Compound	Symmetry	System	Method	Remark	Result
N occupying the oxygen site in underdense a-InGaZnO4 (ρ = 5.24 g cm⁻³)	-	site: O, original coordination: 2 Zn (1.99, 2.00 Å) + 2 In (2.05, 2.16 Å), Fermi level: CBM, reference states: ½N2 and ½O2	DD-PBE0	a learned potential made the glass; not checked against measurements, and a related check on crystals missed; a single hole may be bound too weakly; one site in one model	E_form, charge state 0 4.94 eV
the reaction Al(CH3)3Cl* → Al(CH3)2Cl* + CH3* on Al/Sc-terminated Al3Sc(111)	-	-	harmonic transition-state theory on RPBE//rev-vdW-DF2	-	log10 of the backward rate constant in site⁻¹ s⁻¹ at 300 °C and unit coverages 3.7
the gas-phase dissociative ionization e⁻ + Cu(OMe)2 → Cu(OMe)⁺ + OCH3 + 2 e⁻	-	-	B2GP-PLYP-D3(BJ)//ωB97X-D3(BJ)	not checked against measurements	0 K thermochemical threshold energy 10.28 eV
SiFI(ads) → SiF(ads) + I(ads) on Si-terminated C54-phase TiSi2(111)	-	-	optB88-vdW//rev-vdW-DF2	the same calculation in rev-vdW-DF2 missed its lab check; the saddle has no imaginary mode on a rigid slab	E_a from the adsorbed reactant 0.40 eV
MoO2Cl2/TiN(100), clean surface	-	adsorbed without dissociation, 0.86/nm²	r2SCAN+rVV10	this method missed its lab check	E_ads (negative for stable adsorption) -4.87 eV
amorphous Al2O3 with 7.2 OH per 100 Å² of surface	-	PH3 adsorbed, 1.11 nm² periodic slab model	r2SCAN+rVV10	not checked against measurements; includes a surface proton's move; one patch of a glass that a learned potential made; the slab has a lower form	energy change on adsorption of the intact molecule (negative if bound) -0.50 eV
aqueous-phase ligand exchange between [SiF3(OH)(H2O)2] and HF yielding [SiF4(H2O)2] + H2O	-	-	ωB97M-V/SMD//B3LYP-D4 with 12 explicit outer waters	not checked against measurements, and ωB97M-V/SMD's mean absolute error on binding constants is 1.8 log units	log10 equilibrium constant (25 °C) 5.5; standard reaction Gibbs energy at 25 °C -31.2 kJ mol⁻¹
the aqueous cleavage of the Ge-Ge bond of GeH3-GeH3 (a cluster model of germanium) by HF2⁻	-	3 further explicit waters, etchant at 1 mol/L, direct path with no adduct	ωB97M-V/SMD//B3LYP-D4	this method missed its lab check; no saddle was found, so a constrained structure stands in for it	electronic energy of the first transition state relative to the separated reactants (Ge-F forms and Ge-Ge breaks) 100.6 kJ/mol
tetragonal (P42/nmc) HfO2 with Cr on 18.8% of the cation sites and compensating vacancies on 4.69% of the O sites	-	stress-free, one quasi-random Hf26Cr6O61 cell	r2SCAN	not checked against measurements; the tetragonal cell is distorted, and is tetragonal only on average	shortest edge length of the pseudo-cubic unit cell 5.032 angstrom; intermediate-length cell edge in the pseudocubic setting 5.038 angstrom; longest pseudocubic lattice constant 5.108 angstrom
4H-SiC	P63mc	P on C's site next to a vacancy of Si, on the hexagonal site of C and the quasi-cubic site of Si, net spin 1 μB at charge -2 and 0 μB at charge -3, in a metastable form at charge -3	HSE06	the same atoms are lower as another defect; such values missed their lab check	full width at half maximum of the emission band at 0 K for hole capture at charge -3 0.33 eV
amorphous multicomponent oxide with In, Ga and Zn cations in a mole ratio of 5:1:6	-	Zn atom (neighbours O at 1.95, 1.96, 1.99 and 2.00 Å; nearest metal Zn at 3.04 Å; 2.65 Å from the defect) at interstitial H (charge 0; as H on metal; nearest metals Ga at 1.8 Å, Zn at 2.6 Å, Zn at 2.7 Å, Ga at 2.7 Å and In at 3.1 Å)	LAK on r2SCAN geometries	a learned potential made the glass; the isotropic part lacks core polarization; this form is never the stable one in HSE06	⁶⁷Zn isotropic hyperfine parameter A_iso -7.1 MHz; smallest-magnitude principal value of the ⁶⁷Zn hyperfine tensor -6.8 MHz; intermediate-magnitude principal value of the ⁶⁷Zn hyperfine tensor -7.2 MHz; ⁶⁷Zn hyperfine principal value (largest in magnitude) -7.5 MHz
cyclo[CCCHCHCH] adsorbed on Ru(10-11)	-	-	optB88-vdW//rev-vdW-DF2	the same calculation in rev-vdW-DF2 missed its lab check	formation energy relative to CH4(g) and H2(g) 4.67 eV
BuNH2 adsorbed on amorphous SiO2 with 4.1 OH per nm²	-	adsorbed without dissociation, 0.69/nm²	r2SCAN+rVV10	this method missed its lab check; one small patch, and a learned potential made the glass; the surface is metastable, as it has a lower form	E_ads (negative for stable adsorption) -1.31 eV
substitutional Zr on one Si site 1.4 Å below the Si-terminated NiSi2(111) surface	-	-	rev-vdW-DF2	a host atom moved far off its site	z(Zr) − z(top atoms of clean surface) -0.93 angstrom; off-site displacement of Zr 0.78 angstrom; d_min(Zr–Ni) 2.55 angstrom; d_min(Zr–Si) 2.78 angstrom; Zr Bader charge 1.47 e; maximum atomic displacement d_max in the host 1.45 angstrom
gas-phase reaction Hf(CH3)2Cp2 + C6H5OH → Hf(OC6H5)(CH3)2Cp + CpH	-	second reactant: a molecular model of a phenolic hydroxyl; surface modeled: an oxidised carbon mask, or a resist	ωB97M-V//ωB97X-D3(BJ)	not checked against measurements; part of the path wasn't followed, so the barrier may be higher	activation enthalpy at 298 K relative to the separated reactants on the singlet surface 72.4 kJ mol⁻¹
gas-phase dissociation TaCl4(OSiMe3) → TaCl3(OSiMe3) + Cl	-	-	ωB97M-V//ωB97X-D3(BJ)	not checked against measurements	energy required to break the bond at T = 0 K 3.91 eV
cleavage of the Si–H bond in Si(OH)2F-H by aqueous HF	-	plus 3 explicit H2O, etchant conc. 1 M, proceeding associatively on a path other than the lowest found	ωB97M-V/C-PCM//B3LYP-D4	this method missed its lab check	maximum Gibbs energy rise from the reactants or any minimum to a later transition state at 25 °C 79.2 kJ mol⁻¹
orthorhombic Ni5Al3	Cmmm, orthorhombic	randomly distributed Ni vacancies, mean over directions with stationary atoms, defect-to-lattice-site ratio 6.2:100, or 10% of the nickel positions	LDA + Kubo-Greenwood on PBEsol geometries	not checked against measurements; may be somewhat high, as the method gives the perfect crystal a resistivity too; a cell changed shape, which a film might not allow	residual electrical resistivity 53.5 μΩ cm; ratio of residual resistivity ρ_0 to defect content 8.6 μΩ cm per % of sites
(-111)-oriented monoclinic HfO2 after surface hydroxylation (2.3 × 10¹⁴ terminal and 2.3 × 10¹⁴ bridging OH groups/cm²)	-	C atom (in C4H11HfN2; bonded to 2 H, N and Hf) of the adsorbed product of the step O-Hf(NMe2)3* → O-Hf(NMe2)(NMeCH2)* + HNMe2 (earlier: Hf(NMe2)4 binds at O-H and loses NMe2 as HNMe2), adsorbate coverage of 0.76 per nm²	r2SCAN ΔSCF on r2SCAN+rVV10 geometries	its lab check passed, but had no case like this; the product may have lower forms	C 1s binding energy (referenced to the vacuum level of the adsorbate-free surface, calibrated to one measured line) 288.59 eV
gas-phase reaction Cr(CO)5(PMe3) → Cr(CO)5 + PMe3	-	-	r2SCAN-D4//PBE0-D3(BJ)	this method missed its lab check	ΔH_diss(298 K) of the bond 210.1 kJ mol⁻¹
F dopant at the O site of amorphous In-Ga-O with cation ratio In:Ga = 1:2	-	at an O site originally bonded to Ga at 1.79 Å, Ga at 1.83 Å, Fermi level at the conduction band minimum, against ½F2 and ½O2	HISS	a learned potential made the glass; not checked against measurements; one site in one model	E_form, charge state +1 -0.13 eV; E_form, charge state -1 -0.81 eV
surface reaction Mo(OH)Cl4_ads → MoOCl4_ads + H_ads on single-crystal Mo(321)	-	-	r2SCAN+rVV10//rev-vdW-DF2	this method puts whole depositions too far uphill	energy change of the surface reaction, each species adsorbed on its own -1.08 eV
Cl adsorbed on clean NiAl(110), coverage 13.0 nm⁻²	-	in-plane supercell area: 0.92 nm2	r2SCAN+rVV10	a rebuilt layer, which a real surface needn't reach	average Bader charge on added Cl atoms coordinated to 1 Al -0.81 e; r(Cl-Al), average bond length for added Cl atoms bonded to 1 Al 2.086 angstrom
interstitial O at the metastable form of the coincidence interface of NiAl(110) with N-terminated wurtzite AlN(000-1)	-	most stable interstitial site, one solute atom per 0.93 nm², matched at 8:11 surface cells, rotated by 12.4°, AlN strained by 3.7% and -2.7%	r2SCAN	not checked against measurements; an idealized interface, with no sites tried inside the AlN; the clean interface may be only metastable	segregation energy, E_seg, with the solute at an interstitial site in bulk NiAl as reference (negative for attraction) -2.72 eV